Simulation summary

According to r²SCAN+rVV10, the reaction Al-O + H2S → Al-SH + H-O of one molecule with one Al-O bond in amorphous Al2O3 (at one 1.82 Å bond picked as typical, with the attacked Al bonded to 5 O, and the leaving O to 3 Al at angles of 118° and 132° to the bond, with the molecule beside it, before it reacts) (remark: a learned potential made the glass; other bonds change too) has a distance between the attacked Al and the leaving O of 1.90 Å, an interatomic distance from the attacked Al center to the S of the reacting molecule of 2.54 Å, a distance between the S of the molecule and the transferred H of 1.34 Å and a separation between the departing oxygen and the hydrogen being transferred of 1.84 Å.
At the r²SCAN+rVV10 level, the reaction Al-O + H2O → Al-OH + H-O of one molecule with one Al-O bond in non-crystalline Al2SiO5 (in the product state for one representative 1.81 Å Al–O bond, attacked Al initially coordinated by 4 O, leaving O by 3 Al at 110° and 115° to that bond) (remark: a learned potential made the glass; other bonds change too; the attacked bond doesn't fully break) shows a distance between the attacked Al and the leaving O of 1.87 Å, an interatomic distance from the attacked Al center to the O of the reacting molecule of 1.93 Å, a distance between the O of the molecule and the transferred H of 2.54 Å and a separation between the departing oxygen and the hydrogen being transferred of 0.98 Å.
At the r²SCAN+rVV10 level, the reaction Al-O + H2O → Al-OH + H-O of one molecule with one Al-O bond in non-crystalline Zr2Al2O7 (at one 1.81 Å bond picked for a low transition state, with the attacked Al bonded to 5 O, and the leaving O to 1 Al and 2 Zr at angles of 101° and 125° to the bond, with the molecule beside it, before it reacts) (remark: a learned potential made the glass; other bonds change too) shows a distance between the attacked Al and the leaving O of 1.83 Å, an interatomic distance from the attacked Al center to the O of the reacting molecule of 2.02 Å, a distance between the O of the molecule and the transferred H of 0.99 Å and a separation between the departing oxygen and the hydrogen being transferred of 2.23 Å.